crystal; case; functional; remark; enthalpy at 298 K with respect to the infinitely separated reactants [kJ/mol]
pre-reaction complex of the gas-phase protolysis Sc(CH3O)2Br + CH3OH → Sc(CH3O)3 + HBr; spin multiplicity 1; r2SCAN-D4//ωB97X-D3(BJ); not checked against measurements; -108.9
intermediate in the gas-phase ligand-exchange reaction Al(C2H5)F2 + Zn(C2H5)2 → Al(C2H5)2F + Zn(C2H5)F; 2S+1 = 1, both reactant-side and product-side bonds present; ωB97M-V//ωB97X-D3(BJ); not checked against measurements; -75.0
gas-phase pre-insertion complex of SiH2I2 and SiHCl leading to SiH2ClSiHI2; spin multiplicity 1; PBE0-D3(BJ)//ωB97X-D3(BJ); not checked against measurements; -41.0
post-abstraction complex for In(CH3)3 + NH2 → In(CH2)(CH3)2 + NH3 (gas phase); in the doublet electronic state; r2SCAN-D4//ωB97X-D3(BJ); not checked against measurements; -89.7
the product complex of the gas-phase ligand exchange BHCl2 + BH3 → BH2Cl + BH2Cl; singlet; ωB97M-V//ωB97X-D3(BJ); not checked against measurements; -92.0
post-reactive complex in the gas-phase reaction of AlH2F with H2 to give AlH3 and HF; spin multiplicity 1; r2SCAN-D4//ωB97X-D3(BJ); not checked against measurements; 143.2
reactant complex of the gas-phase oxidative addition Rh(acac) + HF → RhH(acac)F; "triplet; acac: acetylacetonate"; PBE0-D3(BJ)//ωB97X-D3(BJ); "not checked against measurements; a ground state's spin is unsure"; -45.1
prereaction complex for the ligand exchange Ti(CH3)Cl3(g) + SiH3N(CH3)2(g) → Ti(N(CH3)2)(CH3)Cl2(g) + SiH3Cl(g); spin multiplicity 1; r2SCAN-D4//ωB97X-D3(BJ); not checked against measurements; -33.3
reactant complex of the gas-phase addition MoO2(acac)2 + SiH2Cl2 → MoO(SiH2ClO)(acac)2Cl; "singlet; acac: acetylacetonate"; PBE0-D3(BJ)//ωB97X-D3(BJ); not checked against measurements; -27.7
the reactant complex of the gas-phase protolysis TaI5 + H2O2 → Ta(OOH)I4 + HI; singlet; PW6B95-D3(BJ)//ωB97X-D3(BJ); not checked against measurements; -60.7
reactant complex of the gas-phase ligand exchange NbCp(CO)4 + Al(CH3)3 → Nb(CH3)(CO)4 + Al(CH3)2Cp; spin multiplicity 1; PW6B95-D3(BJ)//ωB97X-D3(BJ); not checked against measurements; -23.6
product complex of the gas-phase reaction Mo(N(CH3)2)4 + cyclo[NHSiH2NHSiH2] → Mo(cyclo[NSiH2NHSiH2])(N(CH3)2)3 + HN(CH3)2; "singlet; second reactant: a molecular model of a silazane ring of two Si; surface modeled: silicon nitride"; PBE0-D3(BJ)//ωB97X-D3(BJ); "not checked against measurements; a structure keeps a stray imaginary mode"; -45.5
reactant complex of the gas-phase ligand exchange NbCp(CO)4 + AlH3 → NbH(CO)4 + AlH2Cp; spin multiplicity 1; PBE0-D3(BJ)//ωB97X-D3(BJ); not checked against measurements; -38.4
encounter complex of Ti(CH3)Cl3 and (CH3)3CNH2 in the gas-phase protolysis yielding Ti((CH3)3CNH)(CH3)Cl2 and HCl; spin multiplicity 1; r2SCAN-D4//ωB97X-D3(BJ); not checked against measurements; -62.7
the reactant complex of the gas-phase reaction MoO2(acac)2 + SiH3NHSiH3 → MoO(N(SiH3)2)(acac)2(OH); "singlet; second reactant: a molecular model of an imide bridge; surface modeled: silicon nitride; acac: acetylacetonate"; r2SCAN-D4//ωB97X-D3(BJ); not checked against measurements; -35.4
the product complex of the gas-phase protolysis Co(CH2CHCH2)(CO)3 + HI → CoI(CO)3 + CH3CHCH2; singlet; ωB97M-V//ωB97X-D3(BJ); not checked against measurements; -100.4
prereaction complex for the ligand exchange Sc(C2H5)2Cl(g) + Zn(C2H5)2(g) → Sc(C2H5)3(g) + Zn(C2H5)Cl(g); spin multiplicity 1; PW6B95-D3(BJ)//ωB97X-D3(BJ); not checked against measurements; -110.6
prereaction complex for the ligand exchange ReCl5(g) + SiH3N(CH3)2(g) → Re(N(CH3)2)Cl4(g) + SiH3Cl(g); S = 1; PW6B95-D3(BJ)//ωB97X-D3(BJ); "not checked against measurements; strong spin-orbit coupling is left out"; -76.7
prereaction complex for the ligand exchange BH(CH3)2(g) + AlH3(g) → BH2CH3(g) + AlH2(CH3)(g); spin multiplicity 1; PBE0-D3(BJ)//ωB97X-D3(BJ); not checked against measurements; -131.0
the product complex of the gas-phase protolysis Zr(N(CH3)2)4 + N2H4 → Zr(N(CH3)2)3(NH2NH) + HN(CH3)2; singlet; PW6B95-D3(BJ)//ωB97X-D3(BJ); not checked against measurements; -85.0
product complex of the gas-phase ligand exchange Ni(tmeda)Cl2 + Al(CH3)3 → Ni(tmeda)(CH3)Cl + Al(CH3)2Cl; "triplet; tmeda: tetramethylethylenediamine"; ωB97M-V//ωB97X-D3(BJ) (ωB97X-V for some structures); not checked against measurements; -102.8
reactant complex of the gas-phase ligand exchange MoO2(acac)2 + BH3 → MoH(O)2(acac) + BH2OC(CH3)(CHC(CH3)(O)); "singlet; acac: acetylacetonate"; ωB97M-V//ωB97X-D3(BJ); not checked against measurements; -75.3
reactant complex of the gas-phase abstraction Cu(Me-amd) + H → Cu(CH3NC(CH3)NCH2) + H2; "doublet; Me-amd: N,N'-dimethylacetamidinate"; r2SCAN-D4//ωB97X-D3(BJ); not checked against measurements; -227.3
product complex for the gas-phase ligand-exchange reaction YCl3 + SiH2I2 → YCl2I + SiH2ClI; spin multiplicity 1; r2SCAN-D4//ωB97X-D3(BJ); not checked against measurements; -65.8